DFT results

CH3C(CH2)CH3* dissociation to CH3C(CH)CH3* + H* at the (111) surface of copper
functional: harmonic transition-state theory on RPBE//rev-vdW-DF2
log10 of the backward rate constant in s⁻¹ (300 °C, per site at unit coverages): 5.7
log10 of the reaction probability per collision from the gas (300 °C): -20.0